r²SCAN predicts that Ca5Mg (P4/mmm) has a magnesium electric field gradient (Vzz) of 0.05 ×10²¹ V/m², an EFG asymmetry parameter η at the Mg site of 0.00, a size of the Mg NMR quadrupolar coupling CQ of 0.248 MHz and a highest zero-field quadrupole resonance frequency of the Mg nuclei of 0.074 MHz.